{"formula": "TiPtSiGe", "sg": "Pmc21", "xc": "DFT-r2SCAN", "longest Pt–X distance (X = first-shell neighbor) [Å]": 2.629}
{"formula": "NiPtSi₂", "sg": "Pmc2₁, No. 26", "case": "uniaxial [010] strain of +2%", "xc": "DFT-PBE", "longest Pt–X distance (X = first-shell neighbor) [Å]": 2.861, "average transverse strain [%]": -0.643}
{"formula": "GeNiPtSi", "sg": "Pm, No. 6", "case": "uniaxial [010] strain of +0.75%", "xc": "DFT-PBE", "longest Pt–X distance (X = first-shell neighbor) [Å]": 3.069, "average transverse strain [%]": -0.274}
{"formula": "HfPtSe₄", "sg": "P2/m, No. 10", "case": "(100) biaxial strain, ε = -3.6%", "xc": "PBE+D3(BJ)", "longest Pt–X distance (X = first-shell neighbor) [Å]": 2.584, "out-of-plane strain normal to (100) [%]": 3.379}
{"formula": "PdPtCo2O4", "sg": "C2/m", "case": "+3% uniaxial strain along [001]", "xc": "DFT-PBE", "longest Pt–X distance (X = first-shell neighbor) [Å]": 2.001, "average transverse strain [%]": -0.686}
{"formula": "Co₇Fe₂MnPt₂", "sg": "Pmm2, No. 25", "xc": "DFT-PBE", "longest Pt–X distance (X = first-shell neighbor) [Å]": 2.773}
{"formula": "CdPd₂Pt", "sg": "C2/m, No. 12", "case": "(100) biaxial strain, ε = +0.75%", "xc": "DFT-PBEsol", "longest Pt–X distance (X = first-shell neighbor) [Å]": 2.855, "out-of-plane strain normal to (100) [%]": -0.641}
{"formula": "IrPtSi₂", "sg": "Pmn2₁, No. 31", "case": "uniaxial [010] strain of -0.75%", "xc": "DFT-PBEsol", "longest Pt–X distance (X = first-shell neighbor) [Å]": 2.988, "average transverse strain [%]": 0.200}
{"formula": "PtGe₂ (platinum digermanide)", "sg": "Pnnm, No. 58", "xc": "DFT-PBE", "longest Pt–X distance (X = first-shell neighbor) [Å]": 2.572}
{"formula": "FeNi₂Pt", "sg": "Pmmm, No. 47", "case": "(001) biaxial strain, ε = -2.4%", "xc": "DFT (LDA)", "longest Pt–X distance (X = first-shell neighbor) [Å]": 2.656, "out-of-plane strain normal to (001) [%]": 2.644}
{"formula": "GePdPt₃Si₃", "sg": "Pm, No. 6", "case": "uniaxial [010] strain of -3.6%", "xc": "DFT-PBEsol", "longest Pt–X distance (X = first-shell neighbor) [Å]": 3.014, "average transverse strain [%]": 1.368}
{"formula": "CuPt₃", "sg": "Pmmm, No. 47", "xc": "DFT-PBE", "longest Pt–X distance (X = first-shell neighbor) [Å]": 2.807}
{"formula": "Pt₃Sc₂Si₂", "sg": "Pbam, No. 55", "case": "(010) biaxial strain, ε = +2.25%", "xc": "DFT-PBE", "longest Pt–X distance (X = first-shell neighbor) [Å]": 2.564, "out-of-plane strain normal to (010) [%]": -1.493}
{"formula": "IrMo₄Nb₂Pt", "sg": "Pm, No. 6", "case": "uniaxial [010] strain of -0.8%", "xc": "DFT (LDA)", "longest Pt–X distance (X = first-shell neighbor) [Å]": 2.811, "average transverse strain [%]": 0.207}
{"formula": "Al₇IrPt₄", "sg": "P2/m, No. 10", "case": "at 4 GPa", "xc": "DFT-PBE", "longest Pt–X distance (X = first-shell neighbor) [Å]": 2.986, "volume strain ε_V [%]": -2.858}
{"formula": "orthorhombic PtSi", "sg": "Pnma", "case": "+2% uniaxial strain along [001]", "xc": "DFT-PBEsol", "longest Pt–X distance (X = first-shell neighbor) [Å]": 2.933, "average transverse strain [%]": -0.687}
{"formula": "CoNiPt₂", "sg": "Cmmm, No. 65", "case": "(010) biaxial strain, ε = +2%", "xc": "DFT-PBEsol", "longest Pt–X distance (X = first-shell neighbor) [Å]": 2.726, "out-of-plane strain normal to (010) [%]": -2.359}
{"formula": "Ge₄Ni₃Pt", "sg": "Cmmm, No. 65", "case": "at 2 GPa", "xc": "DFT-PBEsol", "longest Pt–X distance (X = first-shell neighbor) [Å]": 3.062, "volume strain ε_V [%]": -1.246}
{"formula": "PtNi3Ge2Si2", "sg": "Pm", "case": "+0.5% biaxial strain in the (100) plane", "xc": "DFT-PBE", "longest Pt–X distance (X = first-shell neighbor) [Å]": 2.906, "out-of-plane strain normal to (100) [%]": -0.491}
{"formula": "Ge₂IrPt₃Si₂", "sg": "Pm, No. 6", "case": "(001) biaxial strain, ε = +1%", "xc": "DFT-PBE", "longest Pt–X distance (X = first-shell neighbor) [Å]": 3.169, "out-of-plane strain normal to (001) [%]": -0.969}
{"formula": "InPtZn", "sg": "Imma, No. 74", "case": "uniaxial [001] strain of -1.2%", "xc": "DFT-PBEsol", "longest Pt–X distance (X = first-shell neighbor) [Å]": 3.093, "average transverse strain [%]": 0.603}
{"formula": "Co₃Fe₂Pt", "sg": "Cmmm, No. 65", "case": "(100) biaxial strain, ε = +0.8%", "xc": "DFT-PBEsol", "longest Pt–X distance (X = first-shell neighbor) [Å]": 2.859, "out-of-plane strain normal to (100) [%]": -0.536}
{"formula": "GePtRuSi", "sg": "P2₁, No. 4", "case": "(010) biaxial strain, ε = -1.5%", "xc": "DFT-PBE", "longest Pt–X distance (X = first-shell neighbor) [Å]": 3.059, "out-of-plane strain normal to (010) [%]": 1.945}
{"formula": "Co₂Fe₂Ni₃Pt", "sg": "Pmm2, No. 25", "case": "uniaxial [100] strain of -2.4%", "xc": "DFT-PBE", "longest Pt–X distance (X = first-shell neighbor) [Å]": 2.632, "average transverse strain [%]": 0.954}
{"formula": "Mn₂NiPt", "sg": "Pmmm, No. 47", "case": "(001) biaxial strain, ε = +0.5%", "xc": "DFT (LDA)", "remark": "doubtful", "longest Pt–X distance (X = first-shell neighbor) [Å]": 2.643, "out-of-plane strain normal to (001) [%]": -0.289}
{"formula": "MoPt₂", "sg": "Immm, No. 71", "case": "(001) biaxial strain, ε = +2.4%", "xc": "DFT-PBE", "longest Pt–X distance (X = first-shell neighbor) [Å]": 2.855, "out-of-plane strain normal to (001) [%]": -1.449}
{"formula": "PdPtSi₂", "sg": "Pmc2₁, No. 26", "case": "(001) biaxial strain, ε = +2%", "xc": "DFT-PBEsol", "longest Pt–X distance (X = first-shell neighbor) [Å]": 2.961, "out-of-plane strain normal to (001) [%]": -1.661}
{"formula": "Ni2PtPd", "sg": "C2/m", "case": "-3% biaxial strain in the (001) plane", "xc": "DFT-PBEsol", "longest Pt–X distance (X = first-shell neighbor) [Å]": 2.705, "out-of-plane strain normal to (001) [%]": 3.385}
{"formula": "CoGePtSi", "sg": "P2₁, No. 4", "case": "uniaxial [100] strain of +1.2%", "xc": "DFT-PBE", "longest Pt–X distance (X = first-shell neighbor) [Å]": 2.953, "average transverse strain [%]": -0.552}
{"formula": "GeIrPtSi", "sg": "Pmn2₁, No. 31", "case": "uniaxial [010] strain of -2%", "xc": "DFT-PBEsol", "longest Pt–X distance (X = first-shell neighbor) [Å]": 3.041, "average transverse strain [%]": 0.644}
{"formula": "Pt3PdGe2Si2", "sg": "Pm", "case": "+0.75% biaxial strain in the (010) plane", "xc": "DFT-r2SCAN", "longest Pt–X distance (X = first-shell neighbor) [Å]": 3.126, "out-of-plane strain normal to (010) [%]": -0.837}
{"formula": "Au₂PdPt", "sg": "P2/m, No. 10", "case": "uniaxial [001] strain of +0.5%", "xc": "DFT-PBE", "longest Pt–X distance (X = first-shell neighbor) [Å]": 2.875, "average transverse strain [%]": -0.181}